Simulation summary

| Compound | Space group | Theory | Result |
|---|---|---|---|
| AlMg2N4Ta | Pmn21 | r2SCAN meta-GGA | single-axis rms displacement u_rms (Mg, 298 K) 0.073 Å; single-axis rms displacement u_rms (Al, 298 K) 0.064 Å; single-axis rms displacement u_rms (Ta, 298 K) 0.056 Å; single-axis rms displacement u_rms (N, 298 K) 0.070 Å |
| FNdSe | P4/nmm | r2SCAN meta-GGA | single-axis rms displacement u_rms (Nd, 298 K) 0.074 Å; single-axis rms displacement u_rms (Se, 298 K) 0.079 Å; single-axis rms displacement u_rms (F, 298 K) 0.095 Å |
| FeLa3S7Si | P63 | r2SCAN meta-GGA | single-axis rms displacement u_rms (La, 298 K) 0.091 Å; single-axis rms displacement u_rms (Fe, 298 K) 0.149 Å; single-axis rms displacement u_rms (Si, 298 K) 0.085 Å; single-axis rms displacement u_rms (S, 298 K) 0.097 Å |
| α-cristobalite O2Si | P41212 | r2SCAN meta-GGA | single-axis rms displacement u_rms (Si, 298 K) 0.087 Å; single-axis rms displacement u_rms (O, 298 K) 0.126 Å |
| BiFeSbO6 | P-3 | r2SCAN+U | single-axis rms displacement u_rms (Bi, 298 K) 0.067 Å; single-axis rms displacement u_rms (Fe, 298 K) 0.068 Å; single-axis rms displacement u_rms (Sb, 298 K) 0.057 Å; single-axis rms displacement u_rms (O, 298 K) 0.079 Å |
| MoO7Te2 | P21/c | r2SCAN meta-GGA | single-axis rms displacement u_rms (Mo, 298 K) 0.097 Å; single-axis rms displacement u_rms (Te, 298 K) 0.093 Å; single-axis rms displacement u_rms (O, 298 K) 0.118 Å |
| Ge4La3Ni4 | Immm | r2SCAN meta-GGA | single-axis rms displacement u_rms (La, 298 K) 0.089 Å; single-axis rms displacement u_rms (Ni, 298 K) 0.110 Å; single-axis rms displacement u_rms (Ge, 298 K) 0.091 Å |
| La2OS2 | Cmc21 | r2SCAN meta-GGA | single-axis rms displacement u_rms (La, 298 K) 0.083 Å; single-axis rms displacement u_rms (O, 298 K) 0.099 Å; single-axis rms displacement u_rms (S, 298 K) 0.095 Å |
| AsCoS | P213 | r2SCAN meta-GGA | single-axis rms displacement u_rms (Co, 298 K) 0.054 Å; single-axis rms displacement u_rms (As, 298 K) 0.057 Å; single-axis rms displacement u_rms (S, 298 K) 0.059 Å |
| double perovskite IrNaNd2O6 | - | r2SCAN meta-GGA | single-axis rms displacement u_rms (Na, 298 K) 0.086 Å; single-axis rms displacement u_rms (Nd, 298 K) 0.077 Å; single-axis rms displacement u_rms (Ir, 298 K) 0.059 Å; single-axis rms displacement u_rms (O, 298 K) 0.088 Å |
| AuLaMgP2 | P3m1 | r2SCAN meta-GGA | single-axis rms displacement u_rms (La, 298 K) 0.079 Å; single-axis rms displacement u_rms (Mg, 298 K) 0.097 Å; single-axis rms displacement u_rms (Au, 298 K) 0.125 Å; single-axis rms displacement u_rms (P, 298 K) 0.083 Å |
| Al3B4DyO12 | R32 | r2SCAN meta-GGA | single-axis rms displacement u_rms (Dy, 298 K) 0.071 Å; single-axis rms displacement u_rms (Al, 298 K) 0.059 Å; single-axis rms displacement u_rms (B, 298 K) 0.063 Å; single-axis rms displacement u_rms (O, 298 K) 0.072 Å |
| CsGdTe4 | P4/nbm | r2SCAN+rVV10 | single-axis rms displacement u_rms (Cs, 298 K) 0.165 Å; single-axis rms displacement u_rms (Gd, 298 K) 0.118 Å; single-axis rms displacement u_rms (Te, 298 K) 0.127 Å |
| cotunnite-type CaH2 | - | r2SCAN meta-GGA | single-axis rms displacement u_rms (Ca, 298 K) 0.090 Å; single-axis rms displacement u_rms (H, 298 K) 0.157 Å |
| Ge2Ni | Cmce | r2SCAN meta-GGA | single-axis rms displacement u_rms (Ni, 298 K) 0.085 Å; single-axis rms displacement u_rms (Ge, 298 K) 0.083 Å |
| Sr2PdPtO6 | R-3 | r2SCAN meta-GGA | single-axis rms displacement u_rms (Sr, 298 K) 0.082 Å; single-axis rms displacement u_rms (Pd, 298 K) 0.056 Å; single-axis rms displacement u_rms (Pt, 298 K) 0.055 Å; single-axis rms displacement u_rms (O, 298 K) 0.129 Å |
| CuAl3P2Se2 | P-4m2 | r2SCAN meta-GGA | single-axis rms displacement u_rms (Cu, 298 K) 0.127 Å; single-axis rms displacement u_rms (Al, 298 K) 0.088 Å; single-axis rms displacement u_rms (P, 298 K) 0.082 Å; single-axis rms displacement u_rms (Se, 298 K) 0.091 Å |
| HgIn | R-3m | r2SCAN meta-GGA | single-axis rms displacement u_rms (Hg, 298 K) 0.209 Å; single-axis rms displacement u_rms (In, 298 K) 0.217 Å |
| AsLaNNi2 | Cmcm | r2SCAN meta-GGA | single-axis rms displacement u_rms (La, 298 K) 0.068 Å; single-axis rms displacement u_rms (Ni, 298 K) 0.078 Å; single-axis rms displacement u_rms (As, 298 K) 0.067 Å; single-axis rms displacement u_rms (N, 298 K) 0.082 Å |
| half-Heusler CoSbZr | - | r2SCAN meta-GGA | single-axis rms displacement u_rms (Zr, 298 K) 0.062 Å; single-axis rms displacement u_rms (Co, 298 K) 0.064 Å; single-axis rms displacement u_rms (Sb, 298 K) 0.061 Å |
| K2NpS6Sc2 | C2/m | r2SCAN+rVV10 | single-axis rms displacement u_rms (K, 298 K) 0.133 Å; single-axis rms displacement u_rms (Sc, 298 K) 0.094 Å; single-axis rms displacement u_rms (Np, 298 K) 0.086 Å; single-axis rms displacement u_rms (S, 298 K) 0.097 Å |
| Ba3S5V | Pnma | r2SCAN+rVV10 | single-axis rms displacement u_rms (Ba, 298 K) 0.109 Å; single-axis rms displacement u_rms (V, 298 K) 0.090 Å; single-axis rms displacement u_rms (S, 298 K) 0.116 Å |
| Cs6PbS4 | P63mc | r2SCAN+rVV10 | single-axis rms displacement u_rms (Cs, 298 K) 0.188 Å; single-axis rms displacement u_rms (Pb, 298 K) 0.147 Å; single-axis rms displacement u_rms (S, 298 K) 0.183 Å |
| GaN3Sr3 | P63/m | r2SCAN meta-GGA | single-axis rms displacement u_rms (Sr, 298 K) 0.085 Å; single-axis rms displacement u_rms (Ga, 298 K) 0.077 Å; single-axis rms displacement u_rms (N, 298 K) 0.090 Å |